formula & space group & system & functional & remark & result \\
\hline
Mg2Zn2S3Se & P3m1 & - & DFT-PBE & - & hole effective mass m$_h$* harmonically averaged over directions 0.433 m0 \\
Hg$_2$Zn$_5$S$_6$Se & R3m, #160 & - & Stillinger-Weber (force field) & - & volume per atom 21.6 Å³ per atom \\
Mo2CoNiSi2 & R-3m & +1.5% uniaxial strain along [11-20] & optB88-vdW & - & calculated bandgap 0.00 eV \\
RbBa2PCl2 & P-6m2 & - & PET-OMat-S (machine-learned potential) & - & formation energy from the elements -1.77 eV per atom \\
GaBP$_2$ & R3m, #160 & - & PET-OMAD-S (machine-learned potential) & - & single-crystal elastic constant C44 58.93 GPa; Poisson's ratio (Hill) 0.250; empirically estimated Vickers hardness 9.830 GPa; speed of sound (longitudinal, polycrystalline) 7.163 km s⁻¹; S-wave velocity of the polycrystalline material 4.137 km s⁻¹; Debye temperature derived from elastic moduli 547.8 K \\
Fe$_2$CoPd & P4/mmm, #123 & - & vdW-DF-cx & - & electronic DOS in a window of about ±0.2 eV centered on the Fermi energy 0.762 states/eV per atom; ⟨v$_F$⟩ 3.242 10⁵ m/s; degree of spin polarisation around E$_F$ -61.16 %; highest spin moment of any atom 2.846 μ_B \\
ordered CdSe$_{0.5}$Te$_{0.5}$ & R3m, #160 & - & DFT (LDA) & doubtful: the gap is so narrow that the bands may be crossed or inverted & calculated smallest direct gap 0.077 eV \\
Sn$_2$Pb$_3$Si$_3$ & P3m1, #156 & - & LAK & - & volume per atom 33.2 Å³ per atom \\
HfSi$_5$C$_4$Ge$_2$ & Pmm2, #25 & +1.6% biaxial strain in the (100) plane & DFT-PBE & - & volume per atom 14.8 Å³ per atom \\
ordered PbS$_{0.2}$Te$_{0.8}$ & I4/mmm, #139 & -0.75% biaxial strain in the (001) plane & DFT-PBE & - & a-axis length 4.549 angstrom; unit-cell parameter c 32.31 angstrom; ρ 7.843 g/cm^3; ⟨d$_{NN}$⟩ 3.148 angstrom; minimum first-shell distance around Pb 2.983 angstrom; distance from lead to the furthest atom in its first coordination sphere 3.388 angstrom \\
Ta$_5$NbN$_6$ & Cm, #8 & -0.5% biaxial strain in the (010) plane & PET-OMat-S (machine-learned potential) & - & volume per atom 11.5 Å³ per atom \\
Cd$_3$MgS$_2$Se$_2$ & Cmm2, #35 & - & DFT-r2SCAN & - & bulk modulus 55 GPa \\